Simulation summary

1. F-43m ZnTe(110)/Fm-3m Cs2SnCl6(110) heterostructure: r²SCAN+rVV10 with HSE06 band edges valence band step from Cs2SnCl6 to ZnTe 2.82 eV, conduction band step from Cs2SnCl6 to ZnTe 0.934 eV
2. P4/nmm SmSF(001)/Fd-3m Si(100) heterostructure: r²SCAN+rVV10 with HSE06 band edges (remark: 4f levels left out) valence band step from Si to SmSF -1.89 eV, conduction band step from Si to SmSF -0.969 eV
3. Pnma GeSe(100)/Pnma Sn2S3(001) heterostructure: r²SCAN+rVV10 with HSE06 band edges valence band step from Sn2S3 to GeSe 0.708 eV, conduction band step from Sn2S3 to GeSe 0.816 eV
4. P4/nmm LaOCl(001)/P-3m1 Ba5Nb4O15(0001) heterostructure: r²SCAN+rVV10 with HSE06 band edges valence band step from Ba5Nb4O15 to LaOCl -1.81 eV, conduction band step from Ba5Nb4O15 to LaOCl -0.307 eV